We ran r2SCAN on an O atom (bonded to 1 In, 1 Ga and 2 Zn; 2.22 Å from the defect) at an O vacancy (charge +2; the missing O was bonded to 1 In and 2 Ga; nearest metals Ga at 1.9 Å, Ga at 2.1 Å, In at 2.1 Å, In at 3.3 Å and Ga at 3.5 Å) in a-In–Ga–Zn–O with cation ratio In:Ga:Zn = 3:2:1 (remark: such values missed their lab check; a learned potential made the glass; includes a lasting rearrangement of the glass) and found that its nuclear quadrupole coupling constant C_Q of ¹⁷O is 3.55 MHz and its EFG asymmetry parameter η is 0.64.